HSE06 on r²SCAN geometries run on amorphous indium gallium oxide with an atomic In:Ga ratio of 3:1, In atom (bonded to 5 O; 2.07 Å from the defect) at an O vacancy (charge +2; the missing O was bonded to 4 In; nearest metals In at 2.1 Å, In at 2.2 Å, In at 2.4 Å, In at 2.6 Å and In at 3.5 Å) (remark: such values missed their lab check, which had only other elements; a learned potential made the glass; the structure isn't a minimum in HSE06; the sign means little, as η is near 1) finished: indium-115 quadrupolar coupling C_Q = 332 MHz
ωB97M-V/SMD//B3LYP-D4 run on aqueous oxidation of the Si-Si bond of SiF3-SiH2PH2 (a cluster model of phosphorus-doped silicon) by peracetic acid, multistep oxidation in 1 M etchant with 3 extra explicit solvent waters (remark: this method missed its lab check) finished: gas-phase electronic contribution to the activation free energy at 25 °C = 33.9 kJ/mol, continuum solvation component of the Gibbs free energy barrier at 25 °C = -39.8 kJ/mol, ZPE part of the Gibbs barrier (25 °C) = 1.8 kJ/mol, finite-temperature enthalpy correction to the Gibbs free energy barrier (without ZPVE) at 25 °C = -1.4 kJ/mol, entropic contribution (−TΔS‡) to the Gibbs free energy of activation at 25 °C = 58.3 kJ/mol